| formula | space group | case | functional | remark | result |
|---|---|---|---|---|---|
| Ca₂VO₃ | Immm, no. 71 | -1.6% uniaxial strain along [010] | r2SCAN | - | atomic volume 12.1 Å3/atom |
| TaWMo₂C₄ | Pmm2, no. 25 | - | LAK | - | calculated bandgap 0.00 eV |
| LaAgIn₅ | P4/mmm, no. 123 | - | r2SCAN | - | mean density of states in a window of roughly ±0.2 eV centred on EF 0.434 states/eV per atom |
| Zr₂MoSe₃Te₃ | P3m1, no. 156 | - | rVV10 | without LO-TO splitting | highest Γ-point phonon frequency 252 1/cm |